Computed values

| formula | symmetry | system | functional | electronic DOS in a window of about ±0.2 eV centered on the Fermi energy [states/eV per atom] | strain-induced change in total energy [meV per atom] | average in-plane stress (σxx + σyy)/2 (tensile > 0) [GPa] |
|---|---|---|---|---|---|---|
| Ba2HfNbO6 | Fm-3m, cubic | +1% biaxial strain in the (111) plane | DFT (PBEsol) | 0.222 | 2.470 | 3.009 |